* NiSi (Pnma, No. 62), Sc atom occupying a Si lattice site, rich limits set by the pure elements or spontaneous vacancies, ignoring other compounds: RPBE on r²SCAN geometries (remark: not checked against measurements) dissolution energy of Sc from bulk Sc (Ni-rich) -0.79 eV, dissolution energy of Sc from bulk Sc (Si-rich) 0.14 eV